Simulation summary

Co3CuAg2Sn2 intermetallic (Pmm2) was studied in PBEsol (remark: doubtful: the cell and its end members may not have kept one structure), where its alloy formation enthalpy from the Pmm2 parent compounds Co3Cu3Sn2 and Co3Ag3Sn2 equals 26.75 meV atom⁻¹.